Computed values

Formula	Space group	Case	Theory	Remark	A(¹¹⁵In) principal value (smallest in magnitude) [MHz]	Intermediate-magnitude principal value of the ¹¹⁵In hyperfine tensor [MHz]	Largest-magnitude principal value of the ¹¹⁵In hyperfine tensor [MHz]
bixbyite In2O3	Ia-3	interstitial F, charge 0, spin 1/2, about C1 symmetry, nucleus: In with 6 O at 2.12 to 2.27 Å, 2.27 Å from the atom with the most spin	HSE	the isotropic part lacks core polarization	-57.3	-57.7	-63.6
indium gallium zinc oxide (InGaZnO₄)	P2/m, no. 10	vacancy–tin defect pair (V_In–Sn_In), Ga and Zn ordered in rows, charge -1, spin 1/2, on the In site with 6 O at a mean 2.19 Å and the In site with 6 O at a mean 2.19 Å, about C1 symmetry, nucleus: In with 6 O at 2.13 to 2.22 Å, 5.06 Å from the atom with the most spin	HSE	the isotropic part lacks core polarization	-5.59	-6.26	-6.44